1. O3-type NaCrS2 [R-3m]: r2SCAN meta-GGA shear elastic modulus 43 GPa, E 107 GPa
2. chalcopyrite BeSiAs$_2$, (100) surface plane: r2SCAN meta-GGA specific surface energy 1.11 J m⁻²